## InAl4N5 in I-4, tetragonal, (100) face, 14.2 Å film
LDA results
electron affinity: 5.19 eV

## Ca2AgIn in Fm-3m, cubic
r²SCAN results
volume: 26.8 Å³ per atom

## Ni7GaAs2 in I4/mmm, tetragonal
r2SCAN+rVV10 results
volume: 12.2 Å³ per atom

## Ba2PdAu6Si in R-3m, rhombohedral, neutral barium vacancy, 30-atom cell, from the pure elements
PBEsol results
formation energy: 3.34 eV

## Nb2Cr3Al in R-3m, rhombohedral, neutral antisite niobium on the chromium sublattice, 24-atom cell, from the pure elements
SevenNet-l3i5 (machine-learned potential) results
formation energy: 0.85 eV

## Sr2ZrTiO6 in I4/m, tetragonal
r²SCAN results
lattice constant a: 5.651 Å
lattice constant c: 8.113 Å

## Pt8CuAg3 in P-4m2, tetragonal
EAM (force field) results
volume: 15.6 Å³ per atom

## Pd5Si in Cmcm, orthorhombic, aluminum replacing silicon, 1 in 6
r²SCAN results
density of states within about 0.4 eV of the Fermi level: 0.660 states/eV per atom

## cubic Nb3Sn, platinum replacing niobium, 1 in 24
PBEsol results
density of states within about 0.4 eV of the Fermi level: 0.961 states/eV per atom

## YCuBi2 in P4/nmm, tetragonal, (101) face, 8.1 Å film
HSE06 results
calculated band gap: 0.00 eV

## NiCuIn4 in P4/mmm, tetragonal
r²SCAN results
formation energy: -0.14 eV per atom

## Mn4AlSnC2 in P-6m2, hexagonal, neutral carbon vacancy, 32-atom cell
r²SCAN results
remark: not the ground state
mean outward shift of the defect site's first shell of neighbours: 0.051 Å
largest shift of a host atom: 0.065 Å

## Hf3ZrC2N2 in R3m, rhombohedral, boron replacing carbon (next to 3 Hf and 3 Zr), 1 in 8
r²SCAN results
density of states within about 0.4 eV of the Fermi level: 0.215 states/eV per atom

## CoTcCl6 in P-31m, trigonal, neutral hydrogen in an interstitial position, 24-atom cell
TPSSh results
remark: doubtful
calculated widest gap near the Fermi level: 0.741 eV
calculated gap between filled and empty levels: 0.741 eV
net spin moment of the cell: 1 μB

## Cs2PtF6 in P-3m1, (10-10) surface, 10.7 Å film
PBEsol results
surface energy: 0.17 J/m²

## Ti2Ni3Cu3 in R32
MACE-MPA-0 (machine-learned potential) results
volume: 12.6 Å³ per atom